First-principles data

At the RPBE//rev-vdW-DF2 level, conversion of the ring species cyclo[CH(CH3)CH2CH2CH2CH2]* to cyclo[C(CH3)CH2CH2CH2CH2]* with release of H* onto Ru(0001) (remark: not checked against measurements) shows a ΔrE for separately adsorbed species of 0.65 eV.